Calculated properties

compound, symmetry, case, functional, remark, result
low quartz (SiO2), -, "germanium–copper complex (Ge_{Si}–Cu_{i}), charge 0, spin 1/2, about C1 symmetry, nucleus: Si with 4 O at 1.61 to 1.62 Å, 2.78 Å from the atom with the most spin", HSE06 hybrid DFT, this charge is never the stable one; the isotropic part lacks core polarization, ²⁹Si Fermi contact term -3.89 MHz; silicon-29 dipolar hyperfine coupling constant (A∥ − A_iso)/2 -1.85 MHz
monoclinic HfO2, P2_1/c, "sulfur–titanium complex (SO–TiHf), charge -1, spin 1/2, on the O site with 3 Hf at a mean 2.08 Å, about C1 symmetry, nucleus: O with 1 Ti at 1.91 Å and 2 Hf at 2.03 to 2.12 Å, 1.91 Å from the atom with the most spin", PBEsol on HSE06 geometries, -, isotropic hyperfine parameter a for ¹⁷O 4.41 MHz; anisotropic ¹⁷O hyperfine coupling constant b (A∥ = a + 2b) 0.52 MHz; ¹⁷O quadrupole coupling constant -0.75 MHz; Voronoi spin population of the atom 0.000 electrons